Calculated properties

Ni₂RhY (No. 12); GAM; mean density of states in a window of roughly ±0.4 eV centred on E_F: 1.136 states/eV per atom; spin polarization near the Fermi level: -49.54 %; largest local magnetic moment (spin contribution): 0.470 Bohr magnetons
As₃CuPb₂ (No. 9); r2SCAN+SOC; mean density of states in a window of roughly ±0.4 eV centred on E_F: 0.212 states/eV per atom
AuNi₅Sn₆ (No. 148), -2.25% (0001) biaxial strain; DFT (LDA); mean density of states in a window of roughly ±0.4 eV centred on E_F: 0.483 states/eV per atom
La₄Pd₃Pt₃Y₂ (No. 139), at the lattice parameters of Ca₂La₄Pd₃Pt₃; DFT (PBEsol); mean density of states in a window of roughly ±0.4 eV centred on E_F: 0.773 states/eV per atom
Lu6TeS12 (R-3); r2SCAN+SOC; mean density of states in a window of roughly ±0.4 eV centred on E_F: 0.337 states/eV per atom
Y5ScN4 (C2/m); DFT (PBEsol); mean density of states in a window of roughly ±0.4 eV centred on E_F: 0.444 states/eV per atom; G_H: 55.11 GPa; Young's modulus (Voigt–Reuss–Hill average): 140.8 GPa; maximum zone-centre phonon frequency ω_max of the modelled cell: 510.6 1/cm; formation energy referenced to the P3̄m1 phases of Sc₃N₂ and Y₃N₂: 39.65 meV atom⁻¹; VRH Poisson's ratio: 0.277
AgPd (No. 129), m/n superlattice, m = 2, n = 2; r2SCAN+rVV10; mean density of states in a window of roughly ±0.4 eV centred on E_F: 0.663 states/eV per atom; free-carrier plasma energy averaged over all directions: 6.415 eV; intraband plasma frequency ω_p (E ∥ ab): 6.554 eV; ω_p ∥ c: 6.129 eV; ρ × λ (directional average): 9.443 10⁻¹⁶ Ω m²; product of resistivity and electron mean free path in the ab plane: 8.514 10⁻¹⁶ Ω m²
CInLa₃ (No. 221); OFR2; mean density of states in a window of roughly ±0.4 eV centred on E_F: 0.730 states/eV per atom
ScSn₂Y (No. 6); DFT (PBEsol); mean density of states in a window of roughly ±0.4 eV centred on E_F: 0.591 states/eV per atom
CuGa₂Ti₂Zr (No. 139); BEEF-vdW; mean density of states in a window of roughly ±0.4 eV centred on E_F: 0.847 states/eV per atom
AuMgSb (No. 216); hybrid DFT (HSE06) (remark: doubtful); mean density of states in a window of roughly ±0.4 eV centred on E_F: 0.119 states/eV per atom
Al₂HgSrZn (No. 63); MS-B86bl; mean density of states in a window of roughly ±0.4 eV centred on E_F: 0.363 states/eV per atom; formation energy referenced to the I4/mmm phases of SrZn₂Al₂ and SrHg₂Al₂: -9.447 meV atom⁻¹
Bi₂PS₃Sc₆ (No. 12); DFT (LDA); mean density of states in a window of roughly ±0.4 eV centred on E_F: 0.425 states/eV per atom
Co4RuWSi4 (Cmmm); mBEEF; mean density of states in a window of roughly ±0.4 eV centred on E_F: 0.758 states/eV per atom
AgAsF₁₂Sb (No. 1); HSE06+D3(BJ); mean density of states in a window of roughly ±0.4 eV centred on E_F: 0.161 states/eV per atom; formation energy referenced to the P1̄ phases of AgSb₂F₁₂ and AgAs₂F₁₂: 1.026 meV atom⁻¹
NbCo3 (Fmmm); hybrid DFT (HSE06); mean density of states in a window of roughly ±0.4 eV centred on E_F: 0.401 states/eV per atom; spin polarization near the Fermi level: -16.47 %; largest local magnetic moment (spin contribution): 1.869 Bohr magnetons
Cr₂MnMo₃V₆ (No. 65), uniaxial strain ∥ [010]: +1.2%; r2SCAN+rVV10; mean density of states in a window of roughly ±0.4 eV centred on E_F: 0.752 states/eV per atom; strain energy: 0.740 meV atom⁻¹; stress along the uniaxial loading direction (positive for tension): 1.657 GPa
MgRh₃Sr₂ (No. 166); DFT (PBEsol) (remark: doubtful: the average over energy may be far from the value at the Fermi level itself, and can even change the other way); mean density of states in a window of roughly ±0.4 eV centred on E_F: 0.946 states/eV per atom
Co₂Si₂Zr (No. 69); SCAN; mean density of states in a window of roughly ±0.4 eV centred on E_F: 0.472 states/eV per atom
Pd₂PtSe₆ (No. 148); DFT (LDA); mean density of states in a window of roughly ±0.4 eV centred on E_F: 0.383 states/eV per atom
ZrTaCoSi2 (F222); DFT (r2SCAN); mean density of states in a window of roughly ±0.4 eV centred on E_F: 0.545 states/eV per atom; spin polarization near the Fermi level: 2.38 %; largest local magnetic moment (spin contribution): 1.522 Bohr magnetons
FeNi₂Pt (No. 22); r2SCAN+rVV10; mean density of states in a window of roughly ±0.4 eV centred on E_F: 0.740 states/eV per atom; spin polarization near the Fermi level: -61.14 %; largest local magnetic moment (spin contribution): 3.264 Bohr magnetons
B₂Cr (No. 194); DFT (r2SCAN); mean density of states in a window of roughly ±0.4 eV centred on E_F: 0.364 states/eV per atom
Hf₃Nb₅Ru₄ (No. 139), uniaxial strain ∥ [001]: -1%; DFT (LDA); mean density of states in a window of roughly ±0.4 eV centred on E_F: 0.845 states/eV per atom
PtCu (P63/mmc); SOGGA; mean density of states in a window of roughly ±0.4 eV centred on E_F: 0.527 states/eV per atom
NPY₁₀ (No. 10); DFT (PBEsol); mean density of states in a window of roughly ±0.4 eV centred on E_F: 1.194 states/eV per atom; G_H: 25.37 GPa; Young's modulus (Voigt–Reuss–Hill average): 64.82 GPa; maximum zone-centre phonon frequency ω_max of the modelled cell: 396.4 1/cm; formation energy referenced to the R3̄m phases of Y₅N and Y₅P: 23.48 meV atom⁻¹; VRH Poisson's ratio: 0.277
AgAuSn4Bi6 (P1); DFT (LDA); mean density of states in a window of roughly ±0.4 eV centred on E_F: 0.261 states/eV per atom
L12 Au₃Pt (No. 221); hybrid DFT (HSE06); mean density of states in a window of roughly ±0.4 eV centred on E_F: 0.314 states/eV per atom; maximum zone-centre phonon frequency ω_max of the modelled cell: 160.4 1/cm
CaLa₇Zn₂ (No. 38); DFT (r2SCAN); mean density of states in a window of roughly ±0.4 eV centred on E_F: 1.313 states/eV per atom; maximum zone-centre phonon frequency ω_max of the modelled cell: 149.1 1/cm; formation energy referenced to the I4/mmm phases of Ca₄Zn and La₄Zn: 25.70 meV atom⁻¹
Sc4TiVNi6 (C2/m); hybrid DFT (HSE06); mean density of states in a window of roughly ±0.4 eV centred on E_F: 0.454 states/eV per atom
Rh₃Si₂ (No. 12); r2SCAN+SOC; mean density of states in a window of roughly ±0.4 eV centred on E_F: 0.237 states/eV per atom
cubic perovskite FeO₃Sr (No. 221); DFT (PBEsol); mean density of states in a window of roughly ±0.4 eV centred on E_F: 0.240 states/eV per atom; spin polarization near the Fermi level: -33.41 %; maximum zone-centre phonon frequency ω_max of the modelled cell: 608.4 1/cm; largest local magnetic moment (spin contribution): 2.676 Bohr magnetons [experiment: ordered moment = 2.7 μB (cubic perovskite, for Fe, spiral order, near-stoichiometric oxygen)]